At the r²SCAN+SOC level, a substitutional Ge impurity at the Al site (Ge_Al) (site 2 of 6) in Al11Re4 [P-1] (Ge doping level: 9.09%) shows an electronic DOS in a window of about ±0.4 eV centered on the Fermi energy of 0.100 states/eV per atom.
According to HSE, SnCuRhTi (110) [F-43m] (4.4 Å thick) has a calculated bandgap energy of 0.00 eV.